- Li2CsICl2 (I-42m): PBEsol compression modulus 15 GPa
- InAlB2Sb4 (I-42m): MACE-MPA-0 (machine-learned potential) (remark: doubtful: it relaxed to a cell whose proportions differ from the given one's by over 8%) compression modulus 62 GPa
- Ti2NbGa2 (P4/mbm): r2SCAN compression modulus 140 GPa
- RbMnBiCl6 (P312): PET-OMat-S (machine-learned potential) compression modulus 14 GPa
- Sr3Cu2Zn2As4 (P-3m1): SevenNet-l3i5 (machine-learned potential) compression modulus 52 GPa
- NbPt7 (Fm-3m): MACE-MPA-0 (machine-learned potential) compression modulus 253 GPa
- CsHAs2MoO9 (P21/c): HSE06 compression modulus 15 GPa
- YbFeIn5 (P4/mmm): MACE-MPA-0 (machine-learned potential) (remark: not the ground state) compression modulus 54 GPa
- Be2CuScTe4 (I-42m): HSE06 compression modulus 52 GPa
- LiTaO3 (R-3c): PBEsol compression modulus 158 GPa [measured: LiTaO3 (trigonal, R3c): bulk modulus 126.36 GPa (298 K, adiabatic, Hill average of single-crystal elastic constants)]
- ordered Fe3Ga0.5Al0.5 (P4/mmm): SevenNet-0 (machine-learned potential) compression modulus 187 GPa
- Ta (Im-3m): r2SCAN compression modulus 201 GPa [measured: bulk modulus 196.3 GPa]
- MnWCr10 (P-1): PBEsol compression modulus 285 GPa
- PdCu2Ag (P4/mmm): PET-OMat-S (machine-learned potential) compression modulus 131 GPa
- Li6AsP (P-6m2): BEEF-vdW compression modulus 41 GPa
- Ta3B2 (P4/mbm): HSE06 compression modulus 277 GPa
- BaIrRhO6 (P312): MACE-MPA-0 (machine-learned potential) compression modulus 82 GPa
- YScNb2Si2 (Ima2): SevenNet-0 (machine-learned potential) compression modulus 109 GPa
- ScYSe3 (P21/m), on the lattice of ScBiSe3: r2SCAN compression modulus 33 GPa
- ordered CdS0.25Te0.75 (R3m): MACE-MPA-0 (machine-learned potential) compression modulus 36 GPa
- HfCdGa2 (P4/mmm), on the lattice of HfZnGa2: r2SCAN compression modulus 168 GPa
- Li2C2N2TeSe (P3m1): MACE-MPA-0 (machine-learned potential) compression modulus 19 GPa
- Lu4CGa2 (I4/mmm): r2SCAN compression modulus 76 GPa
- HgPbF6 (P-3): SevenNet-0 (machine-learned potential) compression modulus 10 GPa
- Cs2MgClI3 (Immm): PBEsol compression modulus 16 GPa
- MgTaRu2 (P4/mmm): PBEsol+SOC compression modulus 183 GPa
- RuCoAg2Al6 (P3m1), on the lattice of RuCoCu2Al6: r2SCAN compression modulus 185 GPa
- FeRh2Zn (P4/mmm): PBEsol compression modulus 215 GPa
- BeHg3S2Se2 (R3m): PET-OMAD-S (machine-learned potential) compression modulus 56 GPa
- CoSb2O6 (P-31m): PBEsol compression modulus 146 GPa
- Ba2Sr2SnS5 (P1), P1 order with 56% unlike pairs: PET-OMat-S (machine-learned potential) compression modulus 37 GPa
- Au2GaGe2 (Cmc21): r2SCAN compression modulus 83 GPa